[r2SCAN meta-GGA] amorphous InGaO_x (In/Ga = 1/1), O atom (bonded to 3 In and 1 Ga; to 2 In and 1 Ga without the defect; 3.25 Å from the defect) at interstitial H (charge -1; as a hydroxyl; nearest metals In at 2.6 Å, In at 2.7 Å, Ga at 2.8 Å, In at 2.8 Å and In at 3.0 Å) (remark: such values missed their lab check; a learned potential made the glass; the structure isn't a minimum in HSE06; metals trap two of the electrons, and in HSE06 such forms are almost never as stable as charge +1; includes a lasting rearrangement of the glass): ¹⁷O quadrupolar coupling constant C_Q = -2.11 MHz, EFG asymmetry parameter η = 0.68
[TASK] O vacancy decorated with 2 F atoms near the amorphous HfO2/amorphous In2O3 interface, a-HfO2 side of interface 1, d = 2.0 Å (remark: one site in one model; shallow levels aren't counted): stable defect charge at EF − EV = 0, with EV that of a-In2O3 = 1 e, stable charge state at the CBM of amorphous In2O3 = 0.00 e
[rev-vdW-DF2] the reaction SiH3CH2CHCH2* → SiH2CH2CHCH2* + H* on Si-terminated PtSi(011) (axes b < a < c) (remark: not checked against measurements): reaction energy relative to isolated adsorbed species, without coadsorbate interactions = -0.97 eV
[transition-state theory on HSE06-D3(BJ)//r²SCAN+rVV10] hydroxylated monoclinic ZrO2(-111) with 4.5 bridging OH nm⁻², reaction Ru(chd)(CO)3 → Ru(chd)(CO)2* + CO (Ru(chd)(CO)3 = tricarbonyl(1,3-cyclohexadiene)ruthenium), A = 1.33 nm², P = 10 Pa (remark: r2SCAN+rVV10 missed its lab check on sticking probabilities): Ea(from adsorbed state, 250 °C) in the Arrhenius rate law = 1.49 eV, log10 of the first-order rate constant for reaction of the adsorbed species, in s⁻¹, at 250 °C = -1.5, log kb (base 10, backward reaction, s⁻¹) at 250 °C = 5.9, log10 of the reaction probability per impingement at T = 250 °C = -11.2
[r²SCAN+rVV10] Si(100)-(2×1), with one Cl on each dimer atom, etch step (*Si)GeCl3 + HCl(g) → *SiH + GeCl4(g) (HCl breaking the last Ge-Si back bond; once the site has reacted with 2 Cl2; Ge in place of the reacting Si atom), 1.18 nm² cell (remark: includes the strain of a crowded layer): zero-point correction to the activation barrier (from an intermediate) = -0.02 eV, ΔZPE‡ (separated reactants → TS) = -0.02 eV, ΔZPE_ads (before reaction) = 0.03 eV, zero-point contribution to the reaction energy with reactants and products both at infinite separation = 0.06 eV
[r²SCAN + a Boltzmann size-effect model] Cr2Ti (No. 227), (001) surface orientation, [110] transport direction, no grain boundaries, purely diffuse surface scattering (remark: not checked against measurements; its bulk resistivity comes from a calculation that missed its lab check): resistivity of a 5 nm wide square wire at 295 K = 38.5 micro-ohm cm, resistivity of a 10 nm wide square wire at 295 K = 26.5 micro-ohm cm, resistivity of a 20 nm wide square wire at 295 K = 20.2 micro-ohm cm
[RPBE] Si adatom on Si-terminated W5Si3-type W5Si3(100), most stable bulk-truncated termination (remark: the same calculation in r2SCAN missed its lab check on pure metals' adatoms; may include the magnetism of the slab's underside; uses lower magnetic states in which it wasn't relaxed): hopping barrier along [001] = 0.70 eV, sum of formation and migration energies for diffusion along [001], stoichiometric composition at 300 °C = 1.31 eV
[HSE06 ΔSCF on r²SCAN+rVV10 geometries] a-HfO2 (6.7 OH/nm²), O atom (bonded to C and Si, and to Hf of the surface; one of 2 alike) of intact adsorbed Si(OEt)4, adsorbed at a surface density of 0.84 × 10¹⁴ per cm² (remark: its lab check passed, but had no case like this; one small patch, and a learned potential made the glass; a bond of the surface opens): EB(O 1s) (adsorbate-free surface E_vac = 0, calibrated to one experimental line) = 537.29 eV, XPS chemical shift of O 1s from the substrate component = 2.94 eV
[HSE06 on r²SCAN+rVV10 geometries] t-ZrO2:Y (P42/nmc) with 6.25% Y on the cation sublattice and 1.56% charge-compensating V_O on the O sublattice, zero pressure, one Zr30Y2O63 SQS (remark: the same calculation in r2SCAN+rVV10 missed its lab check): energy referenced to the polar Pca21 structure = 4.4 meV per formula unit
[transition-state theory on HSE06-D3(BJ)//r²SCAN+rVV10] OH-terminated α-cristobalite SiO2(101), 4.9 single SiOH/nm², reaction O-HfCl3* + HCOOH → O-HfCl2(O2CH)* + HCl (co-reactant's ligand exchange; following O-H* + HfCl4 → O-HfCl3* + HCl; the grafted Hf is bonded to one O and one OH of the surface), 1.63 nm² surface cell (remark: r2SCAN+rVV10 missed its lab check on barriers; the products lie above the transition state; the saddle may be that of another motion): log10 of the reaction rate per free site in s⁻¹ from the gas at 1 Torr and 200 °C = 2.3, log10 of the reaction rate per free site in s⁻¹ from the gas at 1 Torr and 300 °C = 2.1, log10 of the reaction rate per free site in s⁻¹ from the gas at 1 Torr and 400 °C = 2.0, log10 of the surface reaction rate constant in s⁻¹, starting from the adsorbed state, at 100 °C = 2.0, log10 of the surface reaction rate constant in s⁻¹, starting from the adsorbed state, at 200 °C = 4.4, log10 of the surface reaction rate constant in s⁻¹, starting from the adsorbed state, at 300 °C = 5.9
[LAK on r²SCAN geometries] am-Ga2O3, Ga atom (bonded to 4 O; 2.88 Å from the defect) at interstitial H (charge -1; as H on metal; nearest metals Ga at 1.6 Å, Ga at 2.4 Å, Ga at 2.6 Å, Ga at 2.9 Å and Ga at 2.9 Å) (remark: such values missed their lab check; a learned potential made the glass; the structure isn't a minimum in HSE06; usually not the lowest form at this charge): ⁷¹Ga quadrupolar coupling constant C_Q = -21.5 MHz
[LAK on r²SCAN geometries] amorphous InGaZnO4 (cooled at 270 K/ps), Ga atom (bonded to 4 O; to 5 O without the defect; 3.66 Å from the defect) at an O vacancy (charge +2; the missing O was bonded to 1 In and 2 Zn; nearest metals Zn at 1.9 Å, Zn at 2.3 Å, In at 2.4 Å, Zn at 3.3 Å and In at 3.3 Å) (remark: such values missed their lab check; a learned potential made the glass): ⁷¹Ga quadrupolar coupling constant C_Q = 28.2 MHz